- amorphous InGaZnO4 of low density (5.24 g/cm³), O atom (bonded to 4 In; 3.52 Å from the defect) at an O vacancy holding two H (charge 0; as two H on metals; the missing O was bonded to 2 In and 2 Zn; nearest metals In at 1.9 Å, In at 2.2 Å, Zn at 2.3 Å, Zn at 2.3 Å and Ga at 3.4 Å): HSE06 on r2SCAN geometries (remark: such values missed their lab check; a learned potential made the glass) C_Q (e²qQ/h) of ¹⁷O -2.34 MHz